a-GaZnO (Ga:Zn = 2:1), O atom (bonded to 2 Ga and 1 Zn at 1.82 to 1.97 Å), defect-free, melt-quenched sample 5
functional: HSE06 on r²SCAN geometries
remark: such values missed their lab check; a learned potential made the glass
C_Q(¹⁷O): 3.94 MHz